First-principles data

## Te7O6F30 [R-3]
r²SCAN+rVV10 results
volume per atom: 13.2 Å³ per atom